Computed values

r2SCAN run on amorphous phase of In-Ga-Zn-O with 10:1:1 cation stoichiometry, In atom (bonded to 6 O at 2.14 to 2.43 Å), melt-quench model no. 2, without defects (remark: such values missed their lab check, which had only other elements; a learned potential made the glass; the sign means little, as η is near 1) finished: quadrupole coupling C_Q of ¹¹⁵In = 187 MHz, field-gradient asymmetry η = 0.92
harmonic transition-state theory on RPBE//rev-vdW-DF2 run on *CH2C → *CHC + *H over Cu(111) finished: log10 of the forward rate constant in s⁻¹ (200 °C) = 0.2, log10 of the forward rate constant in s⁻¹ (300 °C) = 2.4, log10 of the forward rate constant in s⁻¹ (400 °C) = 3.9, log10 of the backward rate constant in s⁻¹ (300 °C, per site at unit coverages) = 6.2
rev-vdW-DF2//r2SCAN+rVV10 run on bare Ru(0001) surface, reaction HfCl4 → HfCl3* + Cl* at a full inhibitor layer of thiophene (bound by thiophene → C4H4S*; 2.5 per nm²), less one molecule per cell,, surface cell area 1.57 nm² (remark: not checked against measurements) finished: reaction energy (from the separated reactants to the adsorbed products) = -2.10 eV
HSE06 run on monoclinic HfO2 in P21/c, monoclinic, Ca(Hf), net magnetization 1 μB (q = -1), 0 μB (q = -2) (remark: one charge is never the lowest (negative U)) finished: transition level above valence band (-1/-2) = 0.91 eV, transition level below conduction band (-1/-2) = 4.81 eV
transition-state theory on r2SCAN+rVV10 run on Ge(110) surface with each topmost Ge atom bonded to one H atom, etch step (*Ge)(*GeH)2GeH + HF(g) + H2O(g) → (*Ge)(*GeH)GeHF + *GeH2 + H2O(g) (HF breaking the Ge-Ge chain bond, with H2O as the proton's relay), cell area 1.36 nm² (remark: this method missed its lab check on barriers; a lower path may exist) finished: log10 of the rate constant of crossing the barrier in s⁻¹ (from the adsorbed state, 25 °C) = -23.3, log10 of the rate constant of crossing the barrier in s⁻¹ (from the adsorbed state, 250 °C) = -8.9, log10 of the rate constant of crossing the barrier in s⁻¹ (from the adsorbed state, 600 °C) = -1.3
RPBE//rev-vdW-DF2 run on the reaction BC* → B* + C* on Mo(110) (remark: not checked against measurements) finished: reaction energy (each species adsorbed separately) = 0.52 eV
r2SCAN+rVV10 run on polar orthorhombic (Pca21) ZrO2 with In on 6.25% of the cation sites and Ta on 6.25% of the cation sites, cell relaxed to zero stress, single Zr28In2Ta2O64 SQS, all units switched together via the tetragonal structure finished: volume per cation site (at the transition state) = 33.94 Å³, computed band gap (at the transition state) = 4.33 eV
harmonic transition-state theory on rev-vdW-DF2 run on Al(CH3)2ClI_ads → Al(CH3)2I_ads + Cl_ads on aluminum-terminated Al3Ti(110) (remark: this method missed its lab check on barriers; an adsorbate has partly split; a lower path, on which other bonds change too, may exist) finished: log10 of the backward rate constant in s⁻¹ (300 °C, per site at unit coverages) = 6.5